Formula & Symmetry & Theory & Mixing enthalpy with respect to P-43m Sn$_{3}$Ge$_{5}$ and P-43m Sn$_{3}$C$_{5}$ [meV/atom] \\
\hline
Sn3Ge2C3 & R3m & MACE-MPA-0 (machine-learned potential) & 4.246 \\
Sn$_{3}$GeC$_{4}$ & #215 & revTPSS & -248.5 \\